Computed values

the product complex of the gas-phase protolysis W((CH3)3CN)2(N(CH3)2)2 + HI → W((CH3)3CN)2(N(CH3)2)I + HN(CH3)2, singlet
functional: ωB97X-D3(BJ)
W–N distance (bond broken in the reaction): 2.32 angstrom
Mayer bond index of the W-N bond that the reaction cleaves: 0.41
H–I distance (bond broken in the reaction): 2.74 angstrom
Mayer bond index of the H-I bond that the reaction cleaves: 0.03
d(W–I) for the bond formed by the reaction: 2.79 angstrom
W-I MBO (bond formed on reaction): 0.79